Simulation summary

At the MACE-MPA-0 (machine-learned potential) level, Mo4Rh (R-3m) shows a bulk modulus B of 273 GPa. At the MACE-MPA-0 (machine-learned potential) level, ordered Cs0.5K1.5AuSb (Pm, monoclinic) shows a bulk modulus B of 19 GPa. At the PBEsol level, MgGeSe2 (P-3m1, trigonal) shows a bulk modulus B of 65 GPa. According to AM05, MgHfNi2 (Fm-3m) has a bulk modulus B of 137 GPa.